{"formula": "MgAg7", "sg": "P4/mmm", "xc": "DFT (PBEsol)", "phonon-limited resistivity at 300 K along the best direction [μΩ cm]": 2.64, "ratio of the highest to the lowest resistivity by direction": 1.03, "resistivity at 300 K of a square wire 8 nm wide [μΩ cm]": 12.2}
{"formula": "jacutingaite-type HgPd2Se3", "xc": "DFT (r2SCAN)", "magnetic moment [μB/atom]": 0.00}
{"formula": "CaSmCuNiO6", "sg": "R3", "xc": "DFT (r2SCAN)", "volume [Å³/atom]": 10.5}
{"formula": "BaBeSi3O8", "sg": "P3", "case": "element: Ba", "xc": "a learned potential, harmonic, on a structure that the potential relaxed and DFT didn't", "lowest optical phonon at Γ (negative if imaginary) by a learned potential [cm⁻¹]": 17, "highest phonon at Γ without the LO shift by a learned potential [cm⁻¹]": 1263, "lowest phonon among the waves that double the cell (negative if imaginary) by a learned potential [cm⁻¹]": 16, "most imaginary phonon (negative, or 0 if there is none) by a learned potential [cm⁻¹]": 0, "top of the phonon spectrum by a learned potential [cm⁻¹]": 1351, "mean phonon frequency by a learned potential [cm⁻¹]": 527}